{"formula": "trigonal Sr2CaO3", "sg": "No. 164", "case": "ε_biax = +1% in the (0001) plane", "xc": "PET-OMat-S (machine-learned potential)", "elastic strain energy [meV atom⁻¹]": 1.876, "mean biaxial stress (tension positive) [GPa]": 1.812}
{"formula": "hexagonal Hf2Sn", "sg": "No. 194", "xc": "PBEsol", "lowest Γ-point phonon frequency excluding acoustic modes (imaginary reported as negative) [1/cm]": 51.63, "ab-plane electron-phonon resistivity at 300 K [μΩ-cm]": 60.52, "c-axis resistivity due to electron-phonon scattering at 300 K [μΩ-cm]": 21.32, "electron-phonon interaction constant lambda": 0.235, "electron mean free path (EMFP) at 300 K [nm]": 8.948}
{"formula": "L10 PdCu", "xc": "TPSS", "density of states within about 0.2 eV of the Fermi energy [states/eV per atom]": 0.931, "mean Fermi velocity ⟨vF⟩ [10⁵ m/s]": 3.115}
{"formula": "trigonal SrCaCu2Ga2", "sg": "No. 164", "xc": "vdW-DF3-opt1", "formation energy [eV atom⁻¹]": -0.34}
{"formula": "Zn2SSe", "sg": "P3m1", "xc": "PBEsol", "energy relative to the R3m phase [meV atom⁻¹]": 3.29}
{"formula": "rhombohedral ordered InAs0.4P0.6", "sg": "No. 160", "xc": "PET-MAD-S 1.6 (machine-learned potential)", "shear modulus (VRH average) [GPa]": 27.32, "Hill Young's modulus EH [GPa]": 71.35, "c11 [GPa]": 103.9, "c12 [GPa]": 42.87, "c13 [GPa]": 36.07, "c33 [GPa]": 112.6}
{"formula": "tetragonal AlPS4", "sg": "No. 82", "xc": "LDA", "remark": "doubtful: it includes the strain energy of another functional's geometry", "formation energy [eV atom⁻¹]": -0.67}
{"formula": "tetragonal Zn3S2Te", "sg": "No. 119", "case": "ε_biax = +2.4% in the (001) plane", "xc": "LDA", "theoretical bandgap [eV]": 1.25}
{"formula": "tetragonal KNaZnTe2", "sg": "No. 119", "xc": "GW (G0W0@r2SCAN)", "theoretical bandgap [eV]": 2.22}
{"formula": "tetragonal WRu2Ni", "sg": "No. 123", "case": "under uniaxial strain of -1% in the [001] direction", "xc": "PBEsol", "density of states within about 0.2 eV of the Fermi energy [states/eV per atom]": 0.584, "mean Fermi velocity ⟨vF⟩ [10⁵ m/s]": 4.619, "elastic strain energy [meV atom⁻¹]": 1.014, "uniaxial stress (tension positive) [GPa]": -2.479}
{"formula": "rhombohedral GdYIr3Ga", "sg": "No. 160", "xc": "PBEsol", "formation energy [eV atom⁻¹]": -0.81}
{"formula": "TaSe2F", "sg": "Imma", "xc": "SevenNet-0 (machine-learned potential)", "atomic volume [Å^3/atom]": 26.3}